Computed values

Crystal; Symmetry; Case; Method; Remark; Result
Zn2GeSiN4; Pc; -; PBE; -; "unit-cell parameter a 5.159 angstrom; b 6.404 angstrom; length of lattice vector c 5.388 angstrom; density 5.365 g/cm^3; avg. NN distance rNN 1.860 angstrom; conventional unit-cell parameter β 90.01 deg"
V2SeS; C2/m; -2.25% uniaxial strain along [010]; PBEsol; -; "maximum first-shell V–neighbour separation r_max 2.747 angstrom; average lateral strain 0.568 %"
Al8Fe4Th; I4/mmm; -; MACE-MPA-0 (machine-learned potential); without LO-TO splitting; highest optical phonon frequency at Γ 333 cm⁻¹
CrGa4; C2/m; -2% biaxial strain in the (001) plane; PBE; -; "unit-cell parameter a 8.887 angstrom; b 3.739 angstrom; length of lattice vector c 6.195 angstrom; density 6.984 g/cm^3; avg. NN distance rNN 2.680 angstrom; d_min(Cr–first shell) 2.729 angstrom"